First-principles data

Formula & Symmetry & Theory & Remark & Result \\
\hline
Zr3Ti2Ag & P4/mmm & DFT-PBEsol & - & DOS within ~0.4 eV of E$_F$ 1.116 states/eV per atom \\
Ni$_3$PdCd$_8$ & Pm$\bar{3}$m & DFT (r2SCAN) & doubtful & DOS within ~0.4 eV of E$_F$ 0.428 states/eV per atom \\
Ti$_4$Co$_7$Ni & P2/m & DFT-PBEsol & - & DOS within ~0.4 eV of E$_F$ 1.382 states/eV per atom \\
ZrMo$_2$Se$_8$ & C2/m & DFT (r2SCAN) & - & DOS within ~0.4 eV of E$_F$ 0.504 states/eV per atom \\
ScRu$_2$Si$_2$ & I4/mmm & DFT (r2SCAN) & - & DOS within ~0.4 eV of E$_F$ 0.462 states/eV per atom; maximum zone-centre phonon frequency ω$_{max}$ of the modelled cell 462.9 cm^-1 \\
TiNbSi$_4$ & P$\bar{1}$ & r²SCAN-L & - & DOS within ~0.4 eV of E$_F$ 0.420 states/eV per atom \\
Cr3Pd2 & Fmmm & rMS-RPBEl & - & DOS within ~0.4 eV of E$_F$ 1.028 states/eV per atom \\
CaRu$_2$P$_2$ & I4/mmm & LAK & - & DOS within ~0.4 eV of E$_F$ 0.292 states/eV per atom \\